Simulation summary

According to rMS-RPBEl, PtZn2 (I4/mmm) (remark: doubtful: it includes the strain energy of another functional's geometry) has a formation energy per atom of -0.3 eV atom⁻¹.